formula; system; theory; remark; isotropic ¹¹⁵In hyperfine coupling [MHz]; principal ¹¹⁵In hyperfine value (smallest in size) [MHz]; principal ¹¹⁵In hyperfine value (middle in size) [MHz]; principal ¹¹⁵In hyperfine value (largest in size) [MHz]
amorphous In-Ga-Zn-O (In:Ga:Zn = 2:1:1); "In atom (neighbours O at 2.12, 2.22, 2.23, 2.26, 2.31 and 2.31 Å; nearest metal Zn at 3.17 Å; 4.57 Å from the defect) at an O vacancy (charge +1; the missing O was bonded to 3 In and 1 Ga; nearest metals In at 1.9 Å, In at 2.0 Å, Ga at 2.4 Å, In at 2.8 Å and Zn at 3.3 Å)"; HSE06 on r2SCAN geometries; "not checked against measurements; a learned potential made the glass; it may ionize in a larger cell; this method's Ga and In couplings were 30 to 70% too small in two measured radicals; the isotropic part lacks core polarization; this form is never the stable one in HSE06"; 152; 149; 150; 158